Calculated properties

r2SCAN+rVV10 run on B- and P-doped silica glass with B:P:Si = 3:2:14 (simulated as Si28B6P4O75), reaction P=O + HCl → P(Cl)-OH of one molecule with one P=O bond, at one 1.45 Å bond picked as typical, with the attacked P bonded to O at 1.45, O at 1.56, O at 1.56 and O at 1.58 Å, and the double bond's O to 1 P, with the molecule beside it, before it reacts (remark: the glass is a bond-switching model) finished: attacked-P to double-bond-O distance = 1.45 Å, separation between the P under attack and the incoming molecule's Cl = 5.92 Å, separation between the incoming molecule's Cl and the transferred H = 1.30 Å, double-bond O···transferred H distance = 5.59 Å